Relaxed structures from a DFT study of the aqueous equilibrium [Ta(H2PO4)2(OH)3(H2O)] ⇌ [Ta(HPO4)(H2PO4)(OH)3]⁻ + H2O + H⁺; ligand, in any protonation state: phosphate

They can include metastable forms and fragments. Learned potentials proposed many of the starting structures.

A dissolved species (6 H, 11 O, 2 P and 1 Ta atoms, charge -1, singlet), relaxed in B3LYP-D4 in a continuum of water:
20
pbc="F F F"
Ta 0.347 -0.487 1.252
O 1.572 0.294 -0.325
P 1.407 -0.907 -1.302
O 0.664 -1.877 -0.328
O 2.82 -1.519 -1.693
O 0.706 -0.583 -2.581
O -1.175 2.659 -0.031
P -1.601 1.42 -0.744
O -1.218 0.131 0.003
O -3.176 1.395 -1.002
O -1.072 1.305 -2.22
O 0.228 1.287 1.983
O 1.766 -1.05 2.333
O -0.979 -1.576 2.134
H -0.231 1.977 1.45
H -0.394 0.569 -2.394
H -1.901 -1.651 1.845
H -3.705 1.7 -0.246
H 2.571 -1.289 2.806
H 3.369 -1.798 -0.939

A dissolved species (8 H, 12 O, 2 P and 1 Ta atoms, charge -1, singlet), relaxed in B3LYP-D4 in a continuum of water:
23
pbc="F F F"
Ta -0.085 -0.024 0.183
O -0.007 -1.371 -1.353
P -1.024 -2.375 -1.967
O -2.27 -1.492 -2.398
O -1.483 -3.286 -0.747
O -0.549 -3.209 -3.089
O 0.842 1.661 -0.506
P 1.869 2.66 0.1
O 1.189 3.178 1.441
O 2.28 3.796 -0.749
O 3.118 1.772 0.512
O -1.73 0.523 -0.819
O -0.485 1.089 1.746
O 1.81 -0.49 0.626
O -0.842 -1.532 1.182
H -1.015 0.828 2.513
H -1.078 -1.534 2.121
H 0.535 2.513 1.793
H -1.381 -2.804 0.12
H -2.272 1.265 -0.511
H -2.289 -0.638 -1.865
H 2.832 0.818 0.654
H 2.035 -1.349 1.014

A dissolved species (8 H, 12 O, 2 P and 1 Ta atoms, charge -1, singlet), relaxed in B3LYP-D4 in a continuum of water:
23
pbc="F F F"
Ta -0.978 -0.023 0.368
O -1.07 2.039 -0.079
P -0.503 2.031 -1.537
O -0.214 0.492 -1.593
O -1.348 2.612 -2.602
O 0.89 2.81 -1.547
O 1.006 0.151 0.932
P 2.329 -0.479 0.431
O 2.075 -2.045 0.385
O 2.486 0.001 -1.084
O 3.553 -0.163 1.195
O -2.76 -0.327 -0.307
O -1.142 -1.635 1.915
O -0.406 -1.826 -0.415
O -1.578 0.757 2.077
H 1.547 2.477 -0.909
H 1.132 -2.205 0.062
H -1.675 1.721 2.04
H -1.012 -1.353 2.837
H 1.61 0.117 -1.525
H -0.344 -1.786 -1.382
H -2.985 -0.933 -1.028
H -0.61 -2.434 1.764

A dissolved species (6 H, 11 O, 2 P and 1 Ta atoms, charge -1, singlet), relaxed in B3LYP-D4 in a continuum of water:
20
pbc="F F F"
Ta 0.682 -0.425 0.041
O -0.676 -1.035 1.539
P -1.573 -1.97 0.666
O -0.836 -1.709 -0.69
O -3.037 -1.746 0.684
O -1.211 -3.458 1.133
O 1.876 1.229 -0.537
P 1.849 1.995 0.828
O 1.069 0.9 1.633
O 3.135 2.475 1.378
O 0.878 3.253 0.654
O -0.992 1.311 -0.407
O 0.801 -0.42 -2.151
O 1.95 -1.607 0.299
H -1.966 -4.071 1.117
H 0.018 2.978 0.274
H -1.832 1.221 0.075
H -1.237 1.418 -1.341
H 1.08 0.415 -2.567
H 0.022 -0.753 -2.63

A dissolved species (8 H, 12 O, 2 P and 1 Ta atoms, charge -1, singlet), relaxed in B3LYP-D4 in a continuum of water:
23
pbc="F F F"
Ta -0.265 0.764 0.641
O -1.314 0.921 -1.106
P -2.076 -0.051 -2.048
O -2.754 0.545 -3.215
O -0.987 -1.11 -2.526
O -3.101 -0.82 -1.114
O 0.681 -0.86 -0.342
P 2.158 -1.344 -0.357
O 2.463 -2.532 -1.18
O 3.003 -0.087 -0.84
O 2.533 -1.605 1.166
O 0.743 0.062 2.186
O 1.26 1.78 -0.148
O -1.812 -0.404 1.125
O -0.894 2.35 1.496
H -0.284 -1.239 -1.843
H -2.764 -0.822 -0.164
H 2.515 0.765 -0.631
H 1.988 -1.018 1.765
H 0.817 0.589 2.997
H 1.508 2.667 0.154
H -1.772 -1.003 1.886
H -1.646 2.452 2.099

A dissolved species (6 H, 11 O, 2 P and 1 Ta atoms, charge -1, singlet), relaxed in B3LYP-D4 in a continuum of water:
20
pbc="F F F"
Ta 0.314 -0.457 1.272
O 1.537 0.151 -0.334
P 1.237 -1.048 -1.293
O 0.442 -1.931 -0.287
O 2.586 -1.776 -1.71
O 0.541 -0.664 -2.557
O -1.095 2.768 0.019
P -1.557 1.549 -0.705
O -1.237 0.243 0.042
O -3.128 1.583 -0.986
O -1.003 1.424 -2.171
O 0.233 1.301 2.042
O 1.86 -1.001 2.276
O -0.906 -1.567 2.224
H -0.212 2.019 1.535
H -0.428 0.611 -2.361
H -1.408 -2.36 1.987
H -3.657 1.896 -0.232
H 2.756 -0.638 2.207
H 3.125 -2.101 -0.967

A dissolved species (6 H, 11 O, 2 P and 1 Ta atoms, charge -1, singlet), relaxed in B3LYP-D4 in a continuum of water:
20
pbc="F F F"
Ta 0.361 1.134 -0.115
O -0.883 0.831 1.337
P -1.693 -0.396 1.999
O -2.368 -1.116 0.852
O -0.511 -1.308 2.596
O -2.527 0.079 3.134
O 1.13 -0.764 0.451
P 1.945 -1.033 -0.863
O 1.674 0.39 -1.502
O 3.349 -1.464 -0.74
O 1.138 -2.098 -1.727
O -1.047 -0.306 -1.182
O -0.432 2.416 -1.262
O 1.548 2.274 0.814
H 0.204 -1.435 1.932
H 0.196 -1.838 -1.814
H -1.593 0.061 -1.895
H -1.676 -0.71 -0.482
H -1.022 2.372 -2.029
H 2.207 2.912 0.499

A dissolved species (8 H, 12 O, 2 P and 1 Ta atoms, charge -1, singlet), relaxed in B3LYP-D4 in a continuum of water:
23
pbc="F F F"
Ta -0.056 0.057 0.181
O -0.925 0.533 -1.607
P -2.395 0.645 -2.105
O -2.597 1.05 -3.51
O -3.038 -0.776 -1.818
O -3.081 1.687 -1.117
O 1.513 -1.172 -0.268
P 2.986 -1.278 0.224
O 3.811 -2.354 -0.359
O 3.619 0.148 -0.057
O 2.874 -1.45 1.802
O 0.419 -0.37 2.035
O 1.349 1.435 -0.184
O -1.292 -1.507 -0.014
O -1.334 1.352 0.908
H -2.525 -1.247 -1.09
H -2.619 1.704 -0.234
H 2.894 0.845 -0.111
H 2.025 -1.059 2.147
H -0.06 -0.082 2.825
H 1.14 2.38 -0.139
H -1.325 -2.198 0.664
H -1.382 1.655 1.826

A dissolved species with 12 outer waters (30 H, 23 O, 2 P and 1 Ta atoms, charge -1, singlet), relaxed in B3LYP-D4 in a continuum of water:
56
pbc="F F F"
Ta -0.065 -1.102 0.93
O 0.525 -0.818 -1.145
P 0.031 -2.206 -1.645
O -0.384 -2.786 -0.24
O 1.226 -3.047 -2.215
O -1.072 -2.136 -2.656
O -1.909 1.733 -0.641
P -2.652 0.422 -0.664
O -1.993 -0.62 0.252
O -4.161 0.575 -0.253
O -2.773 -0.175 -2.116
O 0.159 0.831 1.054
O 1.749 -1.54 1.405
O -0.825 -1.582 2.592
H -0.424 1.371 0.471
H -2.152 -0.939 -2.333
H -1.517 -1.043 3.103
H -4.3 0.874 0.706
H 1.93 -1.863 2.325
H 2.083 -2.951 -1.636
O -0.619 2.05 3.407
H -0.179 1.593 2.654
H 0.09 2.437 3.942
O 3.287 -2.602 -0.777
H 3.666 -1.861 -1.32
H 2.884 -2.184 0.015
O -2.441 0.009 3.882
H -3.181 0.348 3.332
H -1.805 0.761 3.897
O -0.117 2.208 -2.757
H 0.76 2.03 -2.353
H -0.757 2.056 -2.027
O 4.116 -0.651 -2.519
H 3.567 -0.945 -3.283
H 3.605 0.12 -2.179
O -2.493 3.243 1.683
H -2.243 2.807 0.838
H -1.79 2.977 2.315
O 2.281 1.227 -1.648
H 2.506 1.571 -0.753
H 1.686 0.463 -1.471
O 1.593 -2.394 3.988
H 0.658 -2.157 3.827
H 1.9 -1.758 4.653
O -0.09 -0.02 -4.454
H -0.129 0.767 -3.858
H -0.537 -0.728 -3.952
O -4.308 1.352 2.23
H -3.721 2.154 2.125
H -5.159 1.674 2.568
O 2.294 -1.503 -4.485
H 1.532 -0.877 -4.511
H 1.972 -2.214 -3.901
O 2.64 2.021 1.004
H 3.285 1.448 1.447
H 1.771 1.581 1.146

A dissolved species with 12 outer waters (30 H, 23 O, 2 P and 1 Ta atoms, charge -1, singlet), relaxed in B3LYP-D4 in a continuum of water:
56
pbc="F F F"
Ta 0.741 -0.062 1.272
O 2.06 0.394 -0.389
P 1.451 -0.652 -1.373
O 0.432 -1.3 -0.377
O 2.505 -1.717 -1.809
O 0.815 -0.042 -2.593
O -0.895 3.688 -0.029
P -1.108 2.309 -0.575
O -0.586 1.199 0.347
O -2.642 2.021 -0.832
O -0.455 2.168 -1.993
O 1.445 1.426 2.23
O 2.01 -1.285 2.048
O -0.789 -0.759 2.264
H 1.471 2.389 1.956
H -0.009 1.292 -2.238
H -0.649 -1.367 3.008
H -3.229 2.107 0.002
H 2.747 -0.936 2.612
H 2.773 -2.343 -1.026
O -1.427 -1.726 -3.229
H -0.649 -1.149 -3.101
H -2.139 -1.287 -2.702
O 1.501 -0.675 -5.211
H 0.836 -1.328 -5.476
H 1.273 -0.462 -4.279
O 0.893 -4.907 -0.322
H 0.075 -4.469 -0.678
H 0.585 -5.454 0.416
O -3.35 -0.636 -1.588
H -3.128 -1.127 -0.764
H -3.112 0.292 -1.392
O -4.052 2.273 1.32
H -4.07 1.431 1.801
H -3.451 2.864 1.844
O -1.397 -3.78 -1.294
H -1.305 -3.122 -2.022
H -1.813 -3.264 -0.568
O 1.431 3.914 1.324
H 1.456 4.676 1.922
H 0.558 3.948 0.855
O -2.221 3.987 2.387
H -1.658 3.589 3.069
H -1.684 3.946 1.561
O -2.606 -2.124 0.64
H -1.989 -1.635 1.233
H -3.316 -2.451 1.212
O 3.763 0.268 3.434
H 3.071 0.916 3.184
H 3.719 0.215 4.401
O 2.958 -3.224 0.2
H 2.678 -2.626 0.929
H 2.203 -3.859 0.084
O 3.014 2.975 -0.839
H 2.56 3.432 -0.103
H 2.705 2.048 -0.751

A dissolved species with 12 outer waters (32 H, 24 O, 2 P and 1 Ta atoms, charge -1, singlet), relaxed in B3LYP-D4 in a continuum of water:
59
pbc="F F F"
Ta 0.427 -0.129 0.858
O -0.077 -1.368 -0.749
P -1.29 -2.314 -0.935
O -2.577 -1.415 -0.785
O -1.237 -3.317 0.293
O -1.339 -3.085 -2.207
O 0.947 1.493 -0.378
P 2.156 2.452 -0.289
O 2.129 3.037 1.189
O 2.198 3.574 -1.265
O 3.451 1.559 -0.437
O -1.484 0.366 0.711
O 0.687 1.044 2.362
O 2.359 -0.542 0.605
O 0.134 -1.714 1.97
H 0.008 1.292 3.047
H -0.284 -1.59 2.87
H 1.661 2.422 1.818
H -0.778 -2.891 1.073
H -1.949 1.091 1.198
H -2.358 -0.623 -0.183
H 3.267 0.643 -0.051
H 2.702 -1.392 0.955
O -1.316 1.559 4.036
H -1.22 2.195 4.76
H -1.895 1.988 3.354
O -2.664 2.509 1.918
H -3.639 2.521 1.768
H -2.251 3.05 1.201
O -1.377 3.472 -0.266
H -0.754 2.728 -0.348
H -0.82 4.274 -0.406
O 0.358 5.567 -0.829
H 1.09 4.926 -0.994
H 0.643 6.078 -0.057
O 0.513 -5.081 -2.477
H -0.248 -4.46 -2.368
H 0.227 -5.926 -2.1
O -1.126 -1.223 4.283
H -0.622 -1.418 5.087
H -1.237 -0.245 4.28
O -0.321 -1.927 -4.509
H -1.05 -1.815 -5.138
H -0.74 -2.302 -3.7
O 3.647 3.429 -3.618
H 4.367 2.802 -3.453
H 3.144 3.452 -2.772
O 2.561 -3.216 1.548
H 1.68 -2.903 1.837
H 2.44 -3.414 0.59
O 2.22 -3.292 -1.197
H 1.676 -4.003 -1.605
H 1.62 -2.525 -1.16
O -5.386 2.503 1.486
H -5.657 1.694 1.024
H -5.904 2.499 2.306
O 1.355 -4.135 -5.014
H 0.794 -3.33 -4.941
H 1.139 -4.622 -4.194

A dissolved species with 12 outer waters (32 H, 24 O, 2 P and 1 Ta atoms, charge -1, singlet), relaxed in B3LYP-D4 in a continuum of water:
59
pbc="F F F"
Ta -0.877 0.186 1.097
O -0.725 -1.108 -0.5
P -1.721 -2.128 -1.087
O -2.984 -1.295 -1.546
O -2.17 -3.05 0.133
O -1.214 -2.986 -2.187
O 0.238 1.72 0.287
P 1.319 2.654 0.877
O 0.631 3.386 2.104
O 1.901 3.666 -0.042
O 2.451 1.705 1.44
O -2.48 0.764 0.026
O -1.237 1.528 2.528
O 0.928 -0.407 1.693
O -1.745 -1.179 2.108
H -1.555 1.229 3.394
H -1.525 -1.612 2.989
H -0.105 2.823 2.481
H -2.183 -2.535 0.983
H -3.033 1.478 0.42
H -3.038 -0.44 -1.019
H 2.061 0.802 1.662
H 1.072 -1.266 2.167
O 2.597 -1.345 -0.468
H 2.002 -0.987 0.221
H 2.591 -0.671 -1.196
O -0.592 -1.794 -4.574
H -1.398 -1.781 -5.112
H -0.85 -2.253 -3.74
O 1.249 6.35 0.166
H 1.466 5.392 0.108
H 1.017 6.488 1.097
O -0.971 -2.327 4.339
H -1.453 -3.139 4.557
H -0.113 -2.624 3.946
O -1.776 2.03 -2.349
H -2.011 1.574 -1.508
H -2.595 2.031 -2.866
O 0.373 -4.485 0.932
H 0.831 -4.238 0.087
H -0.546 -4.201 0.781
O 1.488 -3.652 -1.431
H 0.627 -3.417 -1.831
H 1.874 -2.792 -1.124
O 2.636 0.391 -2.536
H 1.748 0.543 -2.946
H 3.003 1.285 -2.348
O 0.219 0.731 -3.76
H -0.507 1.148 -3.24
H -0.12 -0.149 -4.044
O 3.667 2.916 -1.981
H 3.066 3.215 -1.257
H 4.542 2.851 -1.569
O 1.244 -2.831 2.864
H 0.977 -3.48 2.154
H 2.121 -3.104 3.17
O -3.46 2.934 1.446
H -4.245 2.822 2.003
H -2.71 2.632 2.001
